Calculated properties

We ran HSE06 on Al substituting for Ge in Zr2TiGeO8 (space group I-4) (1 in 4) and found that its computed widest gap near the Fermi level is 4.402 eV, its computed gap between filled and empty levels is 0.000 eV, its net spin moment of the cell is 1 μB and its largest spin moment on one atom is 0.116 μB. We ran PBEsol on P substituting for Se (site 2 of 3) in In4S3Se3 (space group Cm) (1 in 9) (remark: doubtful: the moment doesn't fit the electron count, so bands are partly filled on this k-mesh) and found that its computed widest gap near the Fermi level is 0.784 eV and its computed gap between filled and empty levels is 0.000 eV. When a neutral Na-on-Ca antisite in NaCaClBr2 (space group Cmcm) (30-atom cell) is calculated with HSE06, the computed widest gap near the Fermi level is 5.053 eV, the net spin moment of the cell is 1 μB and the largest spin moment on one atom is 0.118 μB. We ran HSE06+D3(BJ) on a neutral I-on-Cl antisite in NbSe2ICl (space group P-1, No. 2) (30-site supercell) and found that its computed widest gap near the Fermi level is 1.760 eV and its computed gap between filled and empty levels is 1.760 eV. When a neutral Se-site vacancy (site 3 of 3) in PdSe6Br2 (space group P-1, No. 2) (27-site supercell) is calculated with LDA, the computed widest gap near the Fermi level is 0.511 eV and the computed gap between filled and empty levels is 0.511 eV. We ran HSE06 on Bi3InO6 (space group R-3) and found that its computed widest gap near the Fermi level is 3.503 eV and its computed gap between filled and empty levels is 3.503 eV. When Se replacing Te (site 3 of 6) in MgCd2Zn3Te6 (space group Pmm2, No. 25) (1 out of 12) is calculated with PBEsol, the computed widest gap near the Fermi level is 1.032 eV and the computed gap between filled and empty levels is 1.032 eV. We ran r2SCAN on a neutral Zn-on-Se antisite (site 1 of 3) in Cd2Zn4S3Se3 (space group P3m1, No. 156) (48-site supercell) (remark: doubtful) and found that its computed widest gap near the Fermi level is 0.615 eV.